Calculated properties

Crystal, Space group, Theory, Result, observed
rhombohedral Cr2Pb6O9, "R32, #155", r²SCAN, mass per unit volume 8.67 g/cc; energy relative to the most stable decomposition products 359 meV/atom; cohesive energy (E_coh) 4.15 eV atom⁻¹, -
tetragonal Ga2Zn2Y, "I4/mmm, #139", r²SCAN, mass per unit volume 6.66 g/cc; energy relative to the most stable decomposition products -37 meV/atom; cohesive energy (E_coh) 3.07 eV atom⁻¹; density of states at the Fermi level 0.21 per eV per atom, -
orthorhombic HIO3, "P212121, #19", r2SCAN+D4, mass per unit volume 4.79 g/cc; energy relative to the most stable decomposition products 0 meV/atom, density 4.629 g/cm³ (273 K)
monoclinic TiHfLa2O6, "P21/c, #14", r²SCAN, mass per unit volume 7.42 g/cc; energy relative to the most stable decomposition products 75 meV/atom; cohesive energy (E_coh) 7.13 eV atom⁻¹, -
monoclinic WICl2, "C2, #5", r2SCAN+U+rVV10, mass per unit volume 5.84 g/cc, -
Mg2B2O5, P-1, r2SCAN+rVV10, mass per unit volume 2.95 g/cc; energy relative to the most stable decomposition products -16 meV/atom; cohesive energy (E_coh) 6.28 eV atom⁻¹, density 2.92 g/cm³ (triclinic)
orthorhombic USrO4, -, r²SCAN, mass per unit volume 7.22 g/cc; energy relative to the most stable decomposition products 19 meV/atom; cohesive energy (E_coh) 6.54 eV atom⁻¹, -
rhombohedral VAlO3, "R3c, #161", r2SCAN+U, mass per unit volume 4.48 g/cc, -